First-principles data

crystal & system & theory & remark & transition level (−/+) below E_c [eV] \\
\hline
F on O's site in amorphous InGaZnO4 (cooled at 270 K/ps) & mean over sites & DD-PBE0 & a learned potential made the glass; not checked against measurements; some of its traps are shallow in r2SCAN, and may ionise in a larger cell & -0.20 \\